Calculated properties

* underdense amorphous InGaZnO<sub>4</sub> of density 5.24 g/cm³, O atom (neighbours Zn at 1.98 Å (which has 4 O), Zn at 2.00 Å (5 O), In at 2.07 Å (5 O), In at 2.29 Å (4 O); 2.69 Å from the defect) at interstitial H (charge -1; as H on metal; nearest metals In at 1.8 Å, In at 2.9 Å, Zn at 3.3 Å, In at 3.4 Å and Zn at 3.5 Å): DFT-r2SCAN (remark: not checked against measurements; a learned potential made the glass; usually not the lowest form at this charge; without the cell's charged background, about 0.2 eV higher per unit of positive charge; with the core hole its sign may differ) O 1s binding energy shift in the initial-state approximation, relative to the O mean in the pristine film -0.26 eV, initial-state ΔBE(O 1s) vs. the same atom without the defect -0.75 eV